First-principles data

According to r2SCAN, harmonic, AgZn3AuO5 (Cm) has a minimum optical phonon frequency at q = 0 (r2SCAN, imaginary given as negative) of 21 cm⁻¹, an ω_max(Γ) (r2SCAN, no LO-TO splitting) of 683 cm⁻¹, a minimum r2SCAN phonon frequency at cell-doubling zone-boundary points (negative if imaginary) of 13 cm⁻¹, a max. imag. phonon freq. (r2SCAN, listed as negative, 0 if none) of 0 cm⁻¹, a highest r2SCAN phonon frequency of 689 cm⁻¹ and an average phonon frequency (r2SCAN) of 308 cm⁻¹.